At the HSE level, Mn incorporated on the Co sublattice (Mn(Co)) in cubic CoIr7 (space group Fm-3m, No. 225) (1 out of 4) (remark: doubtful) shows a net μ_spin per cell of 14.02 Bohr magnetons.
At the r²SCAN level, a (11-20)-oriented surface of hexagonal Ni2SbSn (space group P-6m2, No. 187) (t_film = 7.8 Å) shows an E_surf of 1.29 J/m^2.
According to PET-OMAD-S+D3(BJ) (machine-learned potential), In incorporated on the Sn sublattice (In(Sn)) (next to 4 S and 2 Se) in monoclinic S3SeSnZr (space group C2/m, No. 12) (1 out of 4) has an energy of substitution of 0.51 eV.
According to HSE12s, N incorporated on the S sublattice (N(S)) (6-fold site) in hexagonal Nb3S4 (space group P63/m, No. 176) (1 out of 16) has an electronic DOS in a window of about ±0.4 eV centered on the Fermi energy of 0.322 states/eV per atom.